DFT results

| crystal | theory | work of separation [J/m²] | shortest distance across [Å] | interface dipole [eV] |
|---|---|---|---|---|
| P21/c XeF4(10-2) on P-4m2 AlInAs2(112) [zincblende (110)] | r2SCAN+rVV10 | 5.39 | 1.66 | 1.58 |